With DFT-HSE06, we obtain for C<sub>B</sub>–O<sub>N</sub> in c-boron nitride (charge +1, spin 1/2, about C3v symmetry, nucleus: B with 4 N at 1.54 to 1.58 Å, 2.33 Å from the atom with the most spin, mean of 3 alike) (remark: in a test radical the isotropic part was over 25% off the all-electron value) an isotropic ¹¹B hyperfine coupling a of 25.0 MHz and an axial ¹¹B hyperfine coupling b (A∥ = a + 2b) of 2.47 MHz.
With DFT-HSE06, we obtain for B<sub>C</sub>–Vac<sub>C</sub> in 3C-silicon carbide (3C polytype, charge 0, spin 1/2, about Cs symmetry, nucleus: B with 4 Si at 1.92 to 1.97 Å, part of the defect, 4.62 Å from the atom with the most spin) (remark: in a test radical the isotropic part was over 25% off the all-electron value) an isotropic ¹¹B hyperfine coupling a of -2.13 MHz and an axial ¹¹B hyperfine coupling b (A∥ = a + 2b) of 0.72 MHz.